DFT results

| formula | case | method | remark | result |
|---|---|---|---|---|
| bare Ru(0001) | reaction C3H7O* + H2O → iPrOH + OH* at a full inhibitor layer of isopropanol (bound by iPrOH → C3H7O* + ½ H2; 3.8 per nm²), 1.57 nm² cell | optB88-vdW//r2SCAN+rVV10 | r2SCAN+rVV10 missed its lab check on layers' densities and losses; a lower path may exist; a structure isn't fully relaxed; includes a rearrangement of the surface | surface reaction barrier starting from the adsorbed state 0.64 eV |
| clean W(110) surface | reaction Ru(tmm)(CO)3 → C7H5O3Ru* + H* (by C-H scission; Ru(tmm)(CO)3 = tricarbonyl(trimethylenemethane)ruthenium) at a full inhibitor layer of pyridine (bound by pyridine → C5H4N* + ½ H2; 4.7 per nm²), less one molecule per cell,, surface cell area 1.48 nm², p = 10 Pa | transition-state theory on optB88-vdW//r2SCAN+rVV10 | not checked against measurements; assumes that the H is carried off; the inhibitors move aside, over an unknown barrier; the top may be a constrained point on the way into the layer; with estimated vibrations | log₁₀ of the net reaction rate per surface site (s⁻¹) at 150 °C, side reactions ignored -1.0; log₁₀ of the net reaction rate per surface site (s⁻¹) at 250 °C, side reactions ignored -1.4; log₁₀ of the net reaction rate per surface site (s⁻¹) at 350 °C, side reactions ignored -1.7 |
| 2×1 reconstruction of Si(100) with one NH2 and one H coadsorbed on each dimer and NH2 at the same end of every dimer in a row | reaction Si-H* + Hf(NEtMe)4 → Si-Hf(NEtMe)3* + HNEtMe (Hf(NEtMe)4 = tetrakis(ethylmethylamido)hafnium), 1.18 nm² surface unit cell | r2SCAN+rVV10 | crowded by its periodic images | d_TS(H–N) of the bond formed in the reaction 1.30 angstrom; d_TS(Hf–Si) of the bond formed in the reaction 4.49 angstrom; d_TS(Si–H) of the bond cleaved in the reaction 1.89 angstrom; lower bound on the magnitude of the imaginary vibrational frequency at the transition state 945 cm-1 |
| amorphous Al2O3 with 7.2 OH per nm² | reaction C4H11O3Si* + H2 → Si(nBu)(OH)3 + H* at a full inhibitor layer of butyltrihydroxysilane (bound by Si(nBu)(OH)3 + OH* → SiC4H11O3* + H2O; 3.6 per nm²), 1.11 nm² cell, gas at 10 Pa | transition-state theory on HSE06-D3(BJ)//r2SCAN+rVV10 | r2SCAN+rVV10 missed its lab check on layers' densities and losses; one patch of a glass that a learned potential made; the slab has a lower form | log₁₀ of the net reaction rate per surface site (s⁻¹) at 150 °C, side reactions ignored -24.8; log₁₀ of the net reaction rate per surface site (s⁻¹) at 250 °C, side reactions ignored -19.5; log₁₀ of the net reaction rate per surface site (s⁻¹) at 350 °C, side reactions ignored -16.0; log₁₀ of the net reaction rate per surface site (s⁻¹) at 450 °C, side reactions ignored -13.6 |
| a-SiO2 with a surface OH coverage of 4.1 per nm² | reaction O-H* + AlH3(NMe3) → O-AlH2(NMe3)* + H2 (AlH3(NMe3) = trihydrido(trimethylamine)aluminium) at a full inhibitor layer of (dimethylamino)trimethylsilane (bound by SiMe3(NMe2) + H* → SiC3H9* + C2H7N; 2.8 per nm²), surface cell area 1.45 nm², p = 10 Pa | transition-state theory on optB88-vdW//r2SCAN+rVV10 | not checked against measurements; one patch of a glass that a learned potential made; the slab has a lower form; with estimated vibrations | log10 of the forward rate constant from the adsorbed state (s⁻¹) at 250 °C 0.4 |
| bare TiN(100) | reaction MoCl5 → MoCl4* + Cl* at a full inhibitor layer of acetone (bound by acetone → C3H5O* + ½ H2; 3.4 per nm²), less one molecule per cell,, 1.78 nm² cell, gas at 10 Pa | transition-state theory on rev-vdW-DF2//r2SCAN+rVV10 | not checked against measurements; from a constrained structure, not a true saddle; with estimated vibrations | activation energy for reaction out of the adsorbed state from the Arrhenius equation at 400 °C 0.91 eV; log10 of the forward rate constant from the adsorbed state (s⁻¹) at 400 °C 6.4; log10 of the back-reaction rate constant in s⁻¹ at 400 °C 10.8; log10 of the forward turnover frequency in s⁻¹ at 400 °C, neglecting the reverse reaction 4.1 |
| aminated m-HfO2(001) with 3.8 bridging NH2/nm² and 3.8 bridging OH/nm² | reaction O-H* + MoCl5 → O-MoCl4* + HCl, surface cell area 1.06 nm², p = 10 Pa | transition-state theory on r2SCAN+rVV10 | this method missed its lab check on sticking probabilities; the adsorbed molecule has a nearly broken bond; the slab has a lower form; with estimated vibrations | log₁₀ of the net reaction rate per surface site (s⁻¹) at 150 °C, side reactions ignored 4.2; log₁₀ of the net reaction rate per surface site (s⁻¹) at 250 °C, side reactions ignored 4.1; log₁₀ of the net reaction rate per surface site (s⁻¹) at 350 °C, side reactions ignored 4.1; log₁₀ of the net reaction rate per surface site (s⁻¹) at 450 °C, side reactions ignored 4.1 |
| bare Cu(111) | reaction C5H7N2* + H2O → IMe + OH* at a full inhibitor layer of 1,3-dimethylimidazol-2-ylidene (bound by IMe → C5H7N2* + ½ H2; 3.4 per nm²), 1.48 nm² cell, gas at 10 Pa | transition-state theory on rev-vdW-DF2//r2SCAN+rVV10 | r2SCAN+rVV10 missed its lab check on layers' densities and losses; the loss may only thin the layer | log₁₀ of the net reaction rate per surface site (s⁻¹) at 150 °C, side reactions ignored -4.7; log₁₀ of the net reaction rate per surface site (s⁻¹) at 250 °C, side reactions ignored -3.7; log₁₀ of the net reaction rate per surface site (s⁻¹) at 350 °C, side reactions ignored -3.0; log₁₀ of the net reaction rate per surface site (s⁻¹) at 450 °C, side reactions ignored -2.5 |
| a-Si3N4 with 4.3 NH2/nm² and 4.3 NH/nm² | reaction N-H* + Hf(NMe2)4 → N-Hf(NMe2)3* + HNMe2 (Hf(NMe2)4 = tetrakis(dimethylamido)hafnium) at a full inhibitor layer of benzoic acid (bound by PhCOOH + NH2* → C7H5O2* + NH3; 4.3 per nm²), surface cell area 1.16 nm², p = 10 Pa | transition-state theory on rev-vdW-DF2//r2SCAN+rVV10 | not checked against measurements; from a constrained structure, not a true saddle; its edge-sharing tetrahedra may be unusually reactive; one patch of a glass that a learned potential made; the slab has a lower form; with estimated vibrations | activation energy for reaction out of the adsorbed state from the Arrhenius equation at 250 °C 8.28 eV; log10 of the forward rate constant from the adsorbed state (s⁻¹) at 250 °C -71.2; log10 of the reaction probability per impingement at T = 250 °C -84.9 |
| clean Co(0001) surface | reaction RuCpEt(CO)2 → Ru(C5H5)(CO)2* + Et* (RuCpEt(CO)2 = dicarbonyl(cyclopentadienyl)(ethyl)ruthenium), surface cell area 0.84 nm², p = 10 Pa | transition-state theory on optB88-vdW//r2SCAN+rVV10 | r2SCAN+rVV10 missed its lab check on sticking probabilities; a lower path may exist; a structure isn't fully relaxed; with estimated vibrations | log₁₀ of the net reaction rate per surface site (s⁻¹) at 150 °C, side reactions ignored 4.2; log₁₀ of the net reaction rate per surface site (s⁻¹) at 250 °C, side reactions ignored 4.2; log₁₀ of the net reaction rate per surface site (s⁻¹) at 350 °C, side reactions ignored 4.1; log₁₀ of the net reaction rate per surface site (s⁻¹) at 450 °C, side reactions ignored 4.0 |
| amorphous Ta2O5 with 4.7 OH per nm², carrying the product of O-H* + Ru(EtCp)(dmpd) → O-Ru(EtCp)* + Hdmpd | reaction Ru(EtCp)* + H2 → RuH(EtCp)* + H* (with that H on an atom that held the fragment), 1.27 nm² cell, gas at 10 Pa | transition-state theory on optB88-vdW//r2SCAN+rVV10 | not checked against measurements; a bond of the adsorbed molecule is much longer than in the gas; one patch of a glass that a learned potential made; the precursor's own reaction is doubtful; the product can fall back, so it assumes a further step that takes 1 s; the slab has a lower form | log₁₀ of the net reaction rate per surface site (s⁻¹) at 150 °C, side reactions ignored -14.9; log₁₀ of the net reaction rate per surface site (s⁻¹) at 250 °C, side reactions ignored -14.1; log₁₀ of the net reaction rate per surface site (s⁻¹) at 350 °C, side reactions ignored -13.5; log₁₀ of the net reaction rate per surface site (s⁻¹) at 450 °C, side reactions ignored -13.2 |
| hydroxylated m-ZrO2(-111) surface (4.5 bridging OH/nm²) | H2 adsorbed on a full inhibitor layer of ethanol (bound by EtOH + OH* → C2H5O* + H2O; 4.5 per nm²), 1.33 nm² surface unit cell | transition-state theory on ωB97M-V//r2SCAN+rVV10 | r2SCAN+rVV10 missed its lab check on layers' densities and losses | log10 of the molecular desorption rate constant in s⁻¹ at 150 °C 12.8; log10 of the molecular desorption rate constant in s⁻¹ at 250 °C 12.9; log10 of the molecular desorption rate constant in s⁻¹ at 350 °C 13.0; log10 of the molecular desorption rate constant in s⁻¹ at 450 °C 13.1 |
| wurtzite-type CoO(0001) surface with a bridging OH coverage of 5.7 nm⁻² (model of the native oxide of Co) | H2O adsorbed on a full inhibitor layer of (dimethylamino)trimethylsilane (bound by SiMe3(NMe2) + H* → SiC3H9* + C2H7N; 2.8 per nm²), surface cell area 1.40 nm², p = 10 Pa | transition-state theory on HSE06-D3(BJ)//r2SCAN+rVV10 | r2SCAN+rVV10 missed its lab check on layers' densities and losses; includes a rearrangement of the surface | log10(equilibrium coverage) of the molecularly adsorbed species at 250 °C, as a fraction of sites and with reactions neglected -8.1 |
| Ge(100)-(2×1), with one H on each dimer atom | reaction Ge-H* + MoO2Cl2 → Ge-MoO2Cl* + HCl, 1.28 nm² cell, gas at 10 Pa | transition-state theory on HSE06-D3(BJ)//r2SCAN+rVV10 | r2SCAN+rVV10 missed its lab check on sticking probabilities; with estimated vibrations | log10 of the forward rate constant from the adsorbed state (s⁻¹) at 250 °C 3.1 |
| clean Mo(110) surface | H2 adsorbed on a full inhibitor layer of trimethoxy(phenyl)silane (bound by SiPh(OMe)3 → SiC9H13O3* + ½ H2; 1.3 per nm²), surface cell area 1.54 nm², p = 10 Pa | transition-state theory on optB88-vdW//r2SCAN+rVV10 | r2SCAN+rVV10 missed its lab check on layers' densities and losses | log10(equilibrium coverage) of the molecularly adsorbed species at 250 °C, as a fraction of sites and with reactions neglected -7.7 |
| AlN(0001), with NH2 on three in four of the top Al atoms and NH3 on the rest, carrying the product of N-H* + Mo(NMe2)4 → N-Mo(NMe2)3* + HNMe2 | reaction Mo(NMe2)3* + H2 → MoH(NMe2)2* + HNMe2, 1.00 nm² cell, gas at 10 Pa | transition-state theory on r2SCAN+rVV10 | not checked against measurements; the polar slab has an unscreened field; the precursor's own reaction is doubtful; the reference surface relaxed to a lower form | log₁₀ of the net reaction rate per surface site (s⁻¹) at 150 °C, side reactions ignored -12.0; log₁₀ of the net reaction rate per surface site (s⁻¹) at 250 °C, side reactions ignored -9.2; log₁₀ of the net reaction rate per surface site (s⁻¹) at 350 °C, side reactions ignored -7.3; log₁₀ of the net reaction rate per surface site (s⁻¹) at 450 °C, side reactions ignored -6.0 |